Calculated properties

With WC, we obtain for MgZnGeSi2O8 (Cm) (remark: doubtful: it includes the strain energy of another functional's geometry) a ΔE_mix vs. C2/m Zn2GeSi2O8 and C2/m Mg2GeSi2O8 of -0.058 meV/atom.